DFT results

r²SCAN gives Ba₂Mg₂CuP₃ (space group P6₃/mmc, hexagonal) (T = 300 K) a lattice thermal conductivity of 2.8 W/(m K), an isotopically pure lattice thermal conductivity of 2.9 W/(m K), a lattice thermal conductivity in 100 nm grains of 2.1 W/(m K), a lattice thermal diffusivity of 1.8 mm²/s, an isochoric heat capacity of 1.57 MJ/(m³ K) and a heat capacity weighted anharmonic linewidth percent of frequency of 2.2. r²SCAN gives Ga2Hf5N3 (space group R-3m) a mean on site force constant (Ga) of 97 N/m, a mean on site force constant (Hf) of 239 N/m and a mean on site force constant (N) of 213 N/m. r²SCAN+U gives MgNi₂O₃ (space group Immm, orthorhombic) (remark: without LO-TO splitting) a highest zone-center phonon of 509 cm-1. r²SCAN+rVV10 gives ordered Ba₀.₅Ca₀.₅S (space group R3̄m, rhombohedral) (T = 600 K) a cubic forces at classical thermal displacements percent of harmonic of 26, a four phonon percent of heat carrying phonons scattering of 12 and a tunnelling percent of conductivity of 6. r²SCAN + spin-orbit coupling predicts that Pd2Sb (space group Cmc21) (remark: The undoped crystal's own electrons and holes change the coefficient by 10 μV/K or more up to 10²¹ per cm³ at 300 K, up to 10²¹ at 600 K and up to 10²¹ at 900 K, and the second set's often at heavier doping and lower temperature too. Those values, of which some even have their sign reversed, hang on the overlap, and on giving electrons and holes the same relaxation time. HSE06 gives these bands no gap) has a undoped Seebeck coefficient with scattering by density of states (300 K) of -4 μV/K, a undoped Seebeck coefficient with scattering by density of states (600 K) of -11 μV/K and a undoped Seebeck coefficient with scattering by density of states (900 K) of -15 μV/K. r²SCAN+rVV10 predicts that CrGeSe₃ (space group R3̄, rhombohedral) has a mean on site force constant (Cr) of 157 N/m, a mean on site force constant (Ge) of 232 N/m and a mean on site force constant (Se) of 126 N/m. r²SCAN and r²SCAN+rVV10 predicts that 1T-HfS2 (space group P-3m1) has a highest polar longitudinal frequency of 329 cm-1. r²SCAN+rVV10 and r²SCAN predicts that ordered MgTe₀.₅Se₀.₅ (space group R3m, rhombohedral) has an electron Frohlich coupling of 0.642, an electron polaron binding of 25 meV, an electron polaron mass of 0.25 m_e, a hole Frohlich coupling of 1.38, a hole polaron binding of 54 meV and a hole polaron mass of 1.4 m_e. r²SCAN gives Zr₂Si (space group I4/mcm, tetragonal) (T = 600 K) a median free path (heat carriers) of 91 nm, a median speed (heat carriers) of 3.5 km/s and a median lifetime (heat carriers) of 25 ps. HSE06 + spin-orbit coupling predicts that MgTiNi2Sb2 (space group I-42d) has a undoped Seebeck coefficient with scattering by density of states (300 K) of 695 μV/K, a undoped Seebeck coefficient with scattering by density of states (600 K) of 328 μV/K and a undoped Seebeck coefficient with scattering by density of states (900 K) of 212 μV/K. r²SCAN+U gives Sr₆InCr(BO₃)₆ (space group R3̄, rhombohedral) an isochoric specific heat at 298 K of 0.514 J/(g K). r²SCAN+rVV10 and r²SCAN predicts that CuGaSnSe₄ (space group I4̄, tetragonal) has an elastic constant (C11) of 61.6 GPa, an elastic constant (C12) of 31.8 GPa, an elastic constant (C13) of 33.1 GPa, an elastic constant (C33) of 64.4 GPa, an elastic constant (C44) of 32.2 GPa and an elastic constant (C66) of 35.6 GPa. r²SCAN gives SrCaYBiO₆ (space group P1̄, triclinic) (T = 300 K) a lattice thermal conductivity of 2.3 W/(m K), an isotopically pure lattice thermal conductivity of 2.3 W/(m K), a lattice thermal conductivity in 100 nm grains of 1.8 W/(m K), a lattice thermal diffusivity of 0.95 mm²/s, an isochoric heat capacity of 2.39 MJ/(m³ K) and a heat capacity weighted anharmonic linewidth percent of frequency of 4.3. r²SCAN+U gives Na2NiV2O4F6·2H2O (space group P21/c) a mean on site force constant (Na) of 57 N/m, a mean on site force constant (Ni) of 199 N/m, a mean on site force constant (V) of 708 N/m, a mean on site force constant (O) of 388 N/m, a mean on site force constant (H) of 277 N/m and a mean on site force constant (F) of 126 N/m. r²SCAN+rVV10 and r²SCAN predicts that BaSrCa2Te4 (space group P2/m) has a strongest infrared line of 119 cm-1, a strongest infrared line's intensity of 371 km/mol, a total infrared intensity of 1671 km/mol and a highest polar longitudinal frequency of 212 cm-1. r²SCAN+U and HSE06 gives V(BF₄)F (space group C2/c, monoclinic) (remark: has imaginary modes) a static dielectric constant of 3.